Calculated properties

Al$_5$N$_3$P$_2$ (R$\bar{3}$m) by PET-OMAD-S (machine-learned potential) => enthalpy of formation -0.73 eV per atom
AlTaB$_4$ (P6/mmm) by rev-vdW-DF2 (remark: doubtful: it includes the strain energy of another functional's geometry) => enthalpy of formation -0.38 eV per atom
AuHf$_4$SiC$_2$ (P$\bar{6}$m2) by HSE06 => enthalpy of formation -0.81 eV per atom
Ga$_2$In$_2$TeSe$_2$S (Cm) by SevenNet-0+D3(BJ) (machine-learned potential) => enthalpy of formation -0.48 eV per atom
SnPt$_4$Zr (F$\bar{4}$3m) by r2SCAN => enthalpy of formation -0.56 eV per atom
GeS2 (P63/mmc) by r2SCAN+D3(BJ) => enthalpy of formation 0.04 eV per atom; vs lab value: GeS2 (phase not stated): formation enthalpy -125.4 kJ/mol (298 K)
Sn$_3$CuBa (I4mm) by HSE06 (remark: doubtful: it includes the strain energy of another functional's geometry) => enthalpy of formation -0.42 eV per atom
Ni6GeSi2 (P-62m) by PBEsol => enthalpy of formation -0.52 eV per atom
TcBaN$_3$ (Cmcm) by r2SCAN+rVV10 => enthalpy of formation -0.56 eV per atom
Cd$_2$PbSrO$_2$S$_2$ (P3m1) by LDA (remark: doubtful: it includes the strain energy of another functional's geometry) => enthalpy of formation -1.40 eV per atom
AuNb$_3$ (Pm$\bar{3}$n) by LDA => enthalpy of formation -0.15 eV per atom
YLaPS (R3m) by PET-OMAD-S (machine-learned potential) => enthalpy of formation -1.88 eV per atom
VFe4AlGe2 (R-3m) by LDA (remark: doubtful: it includes the strain energy of another functional's geometry) => enthalpy of formation -0.45 eV per atom
BaSn2 (Pnma) by PET-OMAD-S (machine-learned potential) => enthalpy of formation -0.59 eV per atom
Zn$_2$NiRh (Fm$\bar{3}$m) by PBEsol => enthalpy of formation -0.34 eV per atom
MgPd3Pt2 (P-3m1) by r2SCAN => enthalpy of formation -0.30 eV per atom